| Formula | Method | Remark | Result |
|---|---|---|---|
| a-Ho<sub>2</sub>O<sub>3</sub> on 4H-SiC | dielectric-dependent PBE0 | a learned potential made the glass; 4f levels left out | computed insulator gap 5.244 eV |
| junction between AlGaN (Al content 18.75%) and InAlN (In content 6.25%), pseudomorphic on GaN(0001) | HSE06 + SOC | this method failed a lab check: barrier for holes | hole barrier from the first layer into the second 0.384 eV |
| junction between yttrium scandate and Ba<sub>0.5</sub>Pb<sub>0.5</sub>TiO<sub>3</sub>, pseudomorphic on SrTiO<sub>3</sub>(001) | a dielectric-dependent hybrid + SOC | - | hole barrier from the first layer into the second -1.140 eV; computed first layer's gap 6.835 eV; computed second layer's gap 2.465 eV |
| a-HfO<sub>2</sub> on 4H-SiC | dielectric-dependent PBE0 | a learned potential made the glass | computed insulator gap 6.236 eV |
| a-Al<sub>2</sub>O<sub>3</sub>–crystalline Ir<sub>3</sub>Zn interface, with 7 interfacial O atoms per nm² | r2SCAN meta-GGA | a learned potential made the glass | work function of the parted electrode 5.497 eV; unrelaxed work of separation 1.900 J/m² |
| Pb on AlGaAs2(110) | r²SCAN with HSE06 band edges | this method failed a lab check: a barrier's change between two contacts on one III–V crystal; this method failed a lab check: a barrier's change between two nitrides or other such compounds on Si or Ge | electron barrier 1.16 eV; hole barrier 0.57 eV |
| zinc monoantimonide (100) grown on magnesium aluminate (100) | r²SCAN+rVV10 | - | interface dipole -0.21 eV |
| bilayer LuSe3 | r²SCAN+rVV10 | - | normal stiffness 64.7 GPa/nm; shear stiffness 15.1 GPa/nm; gap between the layers' outermost nuclei 3.530 Å |
| a-Si<sub>0.8</sub>Hf<sub>0.2</sub>O<sub>1.22</sub>N<sub>0.52</sub> on gallium nitride | dielectric-dependent PBE0 | a learned potential made the glass | computed insulator gap 6.376 eV |
| I-42m Cu2CdGeTe4(001) on Pnma BaCeO3(010) | r²SCAN+rVV10 with HSE06 band edges | - | valence offset (film less substrate) 1.56 eV; conduction offset (film less substrate) -1.81 eV |
| ruthenium diselenide (100) covered by silicon carbide (100) (F-43m) | r²SCAN+rVV10 with HSE06 band edges | - | valence offset (film less substrate) -0.56 eV; conduction offset (film less substrate) 0.44 eV |
| dirhodium phosphide (110) grown on bismuth sulfide (100) | r²SCAN+rVV10 | this method failed a lab check: work of separation | work of separation 1.09 J/m² |
| a-Al<sub>2</sub>O<sub>3</sub>–trinickel aluminide interface | r2SCAN meta-GGA | a learned potential made the glass | work function of the parted electrode 4.383 eV; unrelaxed work of separation 1.535 J/m² |
| zinc(0001)/corundum-structured gallium oxide (11−20) interface | r²SCAN+rVV10 | this method failed a lab check: a work of adhesion's change between two substrates | work of separation 0.61 J/m²; work of adhesion (at most twice the metal's surface energy) 0.61 J/m²; contact angle 87 degrees |
| a-ZrO<sub>2</sub>–crystalline TiWC<sub>2</sub> interface, with 2 interfacial O atoms per nm² | r2SCAN meta-GGA | a learned potential made the glass; this method failed its lab check | effective work function 4.838 eV |
| CaAg(001) contact to praseodymium oxyiodide (001) | r²SCAN+rVV10 with HSE06 band edges | this method failed a lab check: a barrier's change between two metals on one substrate; 4f levels left out | electron barrier 0.52 eV; hole barrier 3.80 eV |